Simulation summary

| Crystal | Symmetry | Theory | Remark | Result | experimental value |
|---|---|---|---|---|---|
| Fe2RhGe | F-43m | r2SCAN | - | highest magnetic moment on any atom 3.02 μ_B; magnetic polarization J 1.25 T; modulus of the electron spin polarization P(EF) 22 %; energy advantage of parallel spin alignment over the best alternative arrangement 136 meV per magnetic atom | - |
| Ga3Zr5 | P63/mcm | r2SCAN | the magnetic order is undecided | highest magnetic moment on any atom 0.24 μ_B; magnetic polarization J 0.09 T; modulus of the electron spin polarization P(EF) 13 %; energy advantage of parallel spin alignment over the best alternative arrangement 6 meV per magnetic atom | - |
| Mn2B3 | Cmcm | r2SCAN | the magnetic order is undecided | highest magnetic moment on any atom 2.81 μ_B; magnetic polarization J 0.00 T; modulus of the electron spin polarization P(EF) 0.00 %; energy advantage of parallel spin alignment over the best alternative arrangement -5 meV per magnetic atom | - |
| Li5Cu2Fe5O12 | C2 | r2SCAN+U | - | highest magnetic moment on any atom 3.97 μ_B; magnetic polarization J 0.00 T; energy advantage of parallel spin alignment over the best alternative arrangement -56 meV per magnetic atom | - |
| Co4Ni3 | R3 | r2SCAN+rVV10 | - | highest magnetic moment on any atom 2.01 μ_B; magnetic polarization J 1.49 T; modulus of the electron spin polarization P(EF) 64 %; energy advantage of parallel spin alignment over the best alternative arrangement 189 meV per magnetic atom | - |
| MnO4V | Cmcm | r2SCAN+U | - | highest magnetic moment on any atom 3.28 μ_B; magnetic polarization J 0.00 T; energy advantage of parallel spin alignment over the best alternative arrangement -8 meV per magnetic atom | - |
| Fe12Re17 | I-43m | r2SCAN | the magnetic order is undecided | highest magnetic moment on any atom 2.63 μ_B; magnetic polarization J 0.92 T; modulus of the electron spin polarization P(EF) 25 %; energy advantage of parallel spin alignment over the best alternative arrangement 2 meV per magnetic atom | - |
| Ir2O9Sr3 | R-3c | r2SCAN | - | highest magnetic moment on any atom 0.93 μ_B; magnetic polarization J 0.00 T; energy advantage of parallel spin alignment over the best alternative arrangement -92 meV per magnetic atom | - |
| Ba3Cr2MoO9 | P63/mmc | r2SCAN | - | highest magnetic moment on any atom 2.22 μ_B; magnetic polarization J 0.00 T; energy advantage of parallel spin alignment over the best alternative arrangement -99 meV per magnetic atom | - |
| Fe2LaO7Sr2 | I4/mmm | r2SCAN | the magnetic order is undecided | highest magnetic moment on any atom 3.40 μ_B | - |
| Ti4InC2 | Cmcm | r2SCAN | the magnetic order is undecided | highest magnetic moment on any atom 0.22 μ_B; magnetic polarization J 0.00 T; modulus of the electron spin polarization P(EF) 0.00 %; energy advantage of parallel spin alignment over the best alternative arrangement -2 meV per magnetic atom | - |
| Al2MnO4 spinel | Fd-3m | r2SCAN+rVV10 | - | highest magnetic moment on any atom 3.93 μ_B; magnetic polarization J 0.00 T; energy advantage of parallel spin alignment over the best alternative arrangement -42 meV per magnetic atom | ordered moment = 3.7 μB (spinel, for Mn, neutron diffraction) |
| Ir3LiPu4 | I4/mcm | r2SCAN | the magnetic order is undecided | highest magnetic moment on any atom 4.69 μ_B; magnetic polarization J 0.00 T; modulus of the electron spin polarization P(EF) 0.00 %; energy advantage of parallel spin alignment over the best alternative arrangement -2 meV per magnetic atom | - |
| MnGaAl2 | I4/mmm | r2SCAN | - | highest magnetic moment on any atom 3.19 μ_B; magnetic polarization J 0.00 T; modulus of the electron spin polarization P(EF) 0.00 %; energy advantage of parallel spin alignment over the best alternative arrangement -95 meV per magnetic atom | - |
| CuHgMn2O6 | P-1 | HSEsol | the magnetic order is undecided | highest magnetic moment on any atom 2.57 μ_B; magnetic polarization J 0.00 T; energy advantage of parallel spin alignment over the best alternative arrangement 0.0 meV per magnetic atom | - |
| BaMn3O6 | C2/m | r2SCAN | the magnetic order is undecided | highest magnetic moment on any atom 3.17 μ_B; magnetic polarization J 0.39 T; modulus of the electron spin polarization P(EF) 34 %; energy advantage of parallel spin alignment over the best alternative arrangement -21 meV per magnetic atom | - |
| CLa | I4/mmm | r2SCAN+rVV10 | - | highest magnetic moment on any atom 0.65 μ_B; magnetic polarization J 0.27 T; modulus of the electron spin polarization P(EF) 56 %; energy advantage of parallel spin alignment over the best alternative arrangement 5 meV per magnetic atom | - |
| Cr4Cu3O12Y | Im-3 | r2SCAN+U | - | highest magnetic moment on any atom 1.93 μ_B; magnetic polarization J 0.37 T; modulus of the electron spin polarization P(EF) 100 %; energy advantage of parallel spin alignment over the best alternative arrangement -84 meV per magnetic atom | - |
| B2CeNiO6 | R-3 | r2SCAN+U | - | highest magnetic moment on any atom 1.72 μ_B; magnetic polarization J 0.00 T; energy advantage of parallel spin alignment over the best alternative arrangement -1 meV per magnetic atom | - |
| Ba2IrO6Y | Fm-3m | r2SCAN | - | highest magnetic moment on any atom 0.85 μ_B; magnetic polarization J 0.16 T; modulus of the electron spin polarization P(EF) 100 %; energy advantage of parallel spin alignment over the best alternative arrangement 45 meV per magnetic atom | - |
| MgMnO4Sn | Imma | r2SCAN+U | - | highest magnetic moment on any atom 4.09 μ_B; magnetic polarization J 0.00 T; energy advantage of parallel spin alignment over the best alternative arrangement -15.5 meV per magnetic atom | - |
| ordered TiIn0.8Al0.2 | P4/mmm | r2SCAN | the magnetic order is undecided | highest magnetic moment on any atom 0.90 μ_B; magnetic polarization J 0.00 T; modulus of the electron spin polarization P(EF) 0.00 %; energy advantage of parallel spin alignment over the best alternative arrangement -4 meV per magnetic atom | - |
| TiV2O4 | C2/m | r2SCAN | - | highest magnetic moment on any atom 1.78 μ_B; magnetic polarization J 0.00 T; energy advantage of parallel spin alignment over the best alternative arrangement -190 meV per magnetic atom | - |
| Co2MgMn2O8 | Imm2 | r2SCAN+U | - | highest magnetic moment on any atom 2.65 μ_B; magnetic polarization J 0.00 T; energy advantage of parallel spin alignment over the best alternative arrangement -1 meV per magnetic atom | - |